With r2SCAN, we obtain for Ba$_4$Se$_2$BrCl$_3$ (Cm) a lowest zone-center optical phonon frequency (negative if imaginary) of 47.65 cm-1, an orientationally averaged electronic relative permittivity ε$_r$,∞ of 3.578 and a zero-frequency electronic refractive index (directional average) of 1.891. With PET-OMAD-S (machine-learned potential), we obtain for BaHfN$_2$ (P4/nmm) a ΔH$_f$ of -1.47 eV per atom. Calculations on Zr$_2$CAs (P6$_3$/mmc) with SevenNet-l3i5 (machine-learned potential) yield a bulk modulus K of 151 GPa. With PBEsol, we obtain for CuCoS2 (P21/m) a mean atomic volume of 15.5 Å^3/atom. With r2SCAN, we obtain for ZrCu3 (P63/mmc) a mean atomic volume of 14.5 Å^3/atom. Calculations on K$_2$I$_3$Br (C2/m) with PBEsol yield an electron effective mass m* of 0.60 m_0. With HSE06, we obtain for LaCd2 (P6/mmm) a mean atomic volume of 27.3 Å^3/atom. Calculations on MgCdHg$_2$Te$_4$ (P$\bar{4}$2m) with PBEsol yield a polycrystalline transverse sound velocity of 1.444 km/s and a Debye temperature derived from elastic moduli of 149.0 K. With MN15, we obtain for Ag2 S3 Te1 Ti1 Zn1 (Cm, monoclinic) a calculated minimum vertical band gap of 3.187 eV. With GAM, we obtain for Sn$_3$InO (Pm$\bar{3}$m) ((001) in-plane biaxial strain of +1%) a calculated band-gap energy of 0.00 eV. With SG4, we obtain for Ge$_2$BiAsTe$_5$ (Cm) (remark: doubtful) a calculated band-gap energy of 0.00 eV. With optB88-vdW, we obtain for Pt$_{10}$SnGe (P$\bar{1}$) a mean atomic volume of 16.3 Å^3/atom. With WC, we obtain for In2HfN3 (P-3m1) (remark: doubtful: it includes the strain energy of another functional's geometry) a ΔH$_f$ of -0.58 eV per atom. Calculations on Ga$_3$BN$_3$As (P3m1) with AM05 yield a mean atomic volume of 12.6 Å^3/atom. Calculations on HfNb$_3$Ti$_2$N$_6$ (P3m1) with r2SCAN+SOC yield a density of electronic states g(E) within roughly 0.4 eV on either side of the Fermi level of 0.336 states/eV per atom. With r2SCAN+D3(BJ), we obtain for ZrTi$_2$S$_3$H$_3$Br$_3$ (Cm) a ΔH$_f$ of -1.28 eV per atom. With QSGW, we obtain for ScInGaN$_3$ (P3m1) (under 6 GPa pressure) a calculated band-gap energy of 3.30 eV. Calculations on HfO$_2$ (Pbcn) with r2SCAN yield a mass per unit volume of 9.508 g cm⁻³, an average nearest-neighbor distance ⟨d$_{NN}$⟩ of 2.036 Å, a unit-cell parameter a of 4.903 Å, a unit cell dimension b of 5.742 Å, a cell length c of 5.223 Å and an average nearest-neighbor distance around Hf (CN = 6) of 2.095 Å. In the lab, HfO2 (phase not stated) shows a density of 10 g/cm³. With mTASK, we obtain for TiSn2S5Se (P3m1) an electron effective mass m* of 0.94 m_0. Calculations on CaMg$_5$P$_4$ (P$\bar{3}$m1) with PET-MAD-S 1.6 (machine-learned potential) yield an elastic constant C$_{44}$ of 39.76 GPa, a Poisson's ratio (Hill) of 0.237, a longitudinal wave speed c$_L$ in a polycrystal of 6.970 km/s, a polycrystalline transverse sound velocity of 4.093 km/s and a Debye temperature derived from elastic moduli of 493.9 K. With optPBE-vdW, we obtain for Pb3SnS2Se2 (Cmmm) (at 2 GPa) a mean atomic volume of 27.4 Å^3/atom. Calculations on TaNb$_2$W$_3$C$_3$ (P3m1) with PET-OMat-S (machine-learned potential) yield a mean atomic volume of 13.4 Å^3/atom. Calculations on BiCuO2 (P63/mmc) with PET-OMat-S+D3(BJ) (machine-learned potential) yield an arithmetic mean of the Voigt and Reuss shear moduli of 19.10 GPa, a VRH Young's modulus of 54.08 GPa, an elastic constant C$_{11}$ of 134.7 GPa, an elastic constant C$_{12}$ of 74.14 GPa, an elastic constant C$_{13}$ of 90.63 GPa and an elastic constant C$_{33}$ of 215.5 GPa. Calculations on PbSe$_2$ (I4/mcm) with LDA yield a mean atomic volume of 25.5 Å^3/atom. With PBEsol, we obtain for KHg$_2$InSe$_4$ (I222) an ε(0) of 11.0. Calculations on orthorhombic BeSiN$_2$ (Pna2$_1$) ((001) in-plane biaxial strain of -1.6%) with PBEsol (remark: without LO-TO splitting) yield a highest phonon wavenumber at q = 0 (without LO–TO splitting) of 955 cm-1. With BEEF-vdW, we obtain for SrLiSF (P4/nmm) a bulk modulus K of 48 GPa. Calculations on Ir$_4$Ni (R$\bar{3}$m) (-3% biaxial strain in (0001), no Poisson relaxation) with HSE06 yield a density of electronic states g(E) within roughly 0.2 eV on either side of the Fermi level of 0.693 states/eV per atom, a ΔE vs. the undeformed cell of 75.61 meV per atom and a mean in-plane stress σ$_∥$ (positive = tensile) of -33.05 GPa. Calculations on ZrNbAl$_2$Ga$_2$ (Imm2) with HSE06 yield a density of electronic states g(E) within roughly 0.4 eV on either side of the Fermi level of 0.325 states/eV per atom, an arithmetic mean of the Voigt and Reuss shear moduli of 92.48 GPa, a VRH Young's modulus of 226.4 GPa, a maximum phonon frequency at Γ (simulation cell) of 469.9 cm-1, an excess enthalpy over a mechanical mixture of F$\bar{4}$3m ZrNbAl$_4$ and F$\bar{4}$3m ZrNbGa$_4$ of -34.00 meV per atom and a Poisson's ratio (Hill) of 0.224. With RPA@r2SCAN, we obtain for ZnGa2SiAsP3 (Cm) an excess enthalpy over a mechanical mixture of I$\bar{4}$2m ZnGa$_2$SiAs$_4$ and I$\bar{4}$2m ZnGa$_2$SiP$_4$ of 5.979 meV per atom. Calculations on Hg$_2$Zn$_3$S$_4$Se (Imm2) with r2SCAN yield a mean atomic volume of 22.6 Å^3/atom. Calculations on LiBiOSe (P4/nmm) (-2.25% biaxial strain in the (001) plane) with AM05+SOC yield a ΔE vs. the undeformed cell of 8.669 meV per atom and a mean in-plane stress σ$_∥$ (positive = tensile) of -3.559 GPa.